- tetragonal ZrVGe (zirconium vanadium germanide) in #139: PBEsol density ρ 7.22 g cm⁻³, Fermi-level density of states 0.53 per eV per atom
- tetragonal Cs₂BaSrSb₂ (cesium barium strontium antimonide) in #129: r2SCAN+rVV10 density ρ 4.13 g cm⁻³, decomposition energy (negative if stable) 28 meV per atom, cohesive energy E_c 2.87 eV atom⁻¹